Simulation summary

* the gas-phase reaction Zr(MeCp)(OiPr)3 → Zr(MeCp)H(OiPr)2 + Me2CO: PBE0-D3(BJ)//ωB97M-V (remark: not checked against measurements; the saddle lies below the separated products) enthalpy of activation, ΔH‡, at T = 298 K for one step 189.9 kJ mol⁻¹
* gas-phase reaction SiCl3CH3 → SiCl2CH2 + HCl: RPBE//PBE0-D3(BJ) (remark: the same calculation in ωB97M-V missed its lab check on main-group barriers) ΔH‡ at 298 K for one step 303.5 kJ mol⁻¹
* gas-phase abstraction TaH3Cp2 + H → TaH2Cp2 + H2: PBE0-D3(BJ)//ωB97X-D3(BJ) (remark: the same calculation in ωB97M-V missed its lab check on activation energies; strong spin-orbit coupling is left out) enthalpy barrier at 298 K with respect to the free reactants on the doublet potential energy surface -6.5 kJ mol⁻¹
* gas-phase reaction PH2(NMe2) → PH3 + MeN=CH2: ωB97M(2)//PBE0-D3(BJ) (remark: not checked against measurements) enthalpy of activation, ΔH‡, at T = 298 K for one step 327.3 kJ mol⁻¹
* gas-phase reaction Be(OEt)2 → Be(OH)(OEt) + C2H4: ωB97M(2)//PBE0-D3(BJ) (remark: not checked against measurements) enthalpy of activation, ΔH‡, at T = 298 K for one step 269.0 kJ mol⁻¹
* gas-phase reaction Se(OiPr)2 → Se(OH)(OiPr) + propene: ωB97M(2)//PBE0-D3(BJ) (remark: not checked against measurements) enthalpy of activation, ΔH‡, at T = 298 K for one step 237.1 kJ mol⁻¹
* gas-phase oxidative-addition pathway from MoCl₄ + NH₃ to MoH(NH₂)Cl₄: CCSD(T)//ωB97X-D3(BJ) (remark: the same calculation in ωB97M-V missed its lab check on activation energies; its basis overbinds saddles with such heavy atoms, so the barrier is probably too low) activation enthalpy at 298 K relative to the separated reactants on the triplet surface 255.8 kJ mol⁻¹
* gas-phase reaction ZrI4 + NH3 → ZrI3(NH2) + HI: PBE0-D3(BJ) (remark: not checked against measurements; the saddle lies below the separated products; the barrier from the reactants' complex may be much higher) enthalpy of activation at 298 K (one step, relative to separated reactants) 64.5 kJ mol⁻¹, single-step activation entropy from isolated reactants at T = 298 K, p = 1 bar -126 J/(mol K)
* gas-phase reaction Si(CH3)3(OCH3) + Si(OH)(OSiH3)3 → Si(CH3)3(OSi(OSiH3)3) + CH3OH, second reactant: a molecular model of a lone silanol; surface modeled: silica: ωB97M-V//ωB97X-D3(BJ) (remark: not checked against measurements) Δ‡H at 298 K (singlet PES, referenced to separated reactants) 86.0 kJ mol⁻¹
* gas-phase ligand exchange Pt(acac)2 + AlCl3 → Pt(acac)Cl + Al(acac)Cl2, acac: acetylacetonate: PBE0-D3(BJ)//ωB97X-D3(BJ) (remark: not checked against measurements) Δ‡H at 298 K (singlet PES, referenced to separated reactants) 17.4 kJ mol⁻¹
* gas-phase reaction Ru(C6H6) + Si(OH)4 → RuH(OSi(OH)3)(C6H6), second reactant: a molecular model of a silanol, in a model with no Si-H; surface modeled: silica: PW6B95-D3(BJ)//ωB97X-D3(BJ) (ωB97X-V for some structures) (remark: not checked against measurements; another of the model's groups binds in the highest saddle, which may lie too low) Δ‡H at 298 K (singlet PES, referenced to separated reactants) -23.1 kJ mol⁻¹
* abstraction reaction AlH(CH₃)₂ + OH → Al(CH₃)₂ + H₂O in the gas phase: r²SCAN-D4//ωB97X-D3(BJ) (remark: the same calculation in ωB97M-V missed its lab check on activation energies; the saddle lies below the separated products) enthalpy barrier at 298 K with respect to the free reactants on the doublet potential energy surface -177.3 kJ mol⁻¹
* gas-phase reaction GeMe3(NEt2) → GeMe3(NHEt) + C2H4: ωB97M-V//PBE0-D3(BJ) (remark: not checked against measurements) enthalpy of activation, ΔH‡, at T = 298 K for one step 257.4 kJ mol⁻¹, Gibbs free energy of activation at 298 K and 1 bar (one step) 259 kJ mol⁻¹, Gibbs free energy of activation at 500 K and 1 bar (one step) 260 kJ mol⁻¹, Gibbs free energy of activation at 700 K and 1 bar (one step) 260 kJ mol⁻¹
* gas-phase reaction SiH3(tBu) → SiH4 + Me2C=CH2: r²SCAN-D4//PBE0-D3(BJ) (remark: not checked against measurements) enthalpy of activation, ΔH‡, at T = 298 K for one step 338.8 kJ mol⁻¹
* gas-phase reaction Zr(NiPr2)(OMe)3 → ZrH(OMe)3 + iPrN=CMe2: r²SCAN-D4//PBE0-D3(BJ) (remark: not checked against measurements; the saddle lies below the separated products) enthalpy of activation, ΔH‡, at T = 298 K for one step 142.5 kJ mol⁻¹
* gas-phase reaction Si(nPr)Cl3 → SiHCl3 + propene: ωB97M-V//PBE0-D3(BJ) (remark: not checked against measurements) enthalpy of activation, ΔH‡, at T = 298 K for one step 317.5 kJ mol⁻¹, Gibbs free energy of activation at 298 K and 1 bar (one step) 319 kJ mol⁻¹, Gibbs free energy of activation at 500 K and 1 bar (one step) 319 kJ mol⁻¹, Gibbs free energy of activation at 700 K and 1 bar (one step) 319 kJ mol⁻¹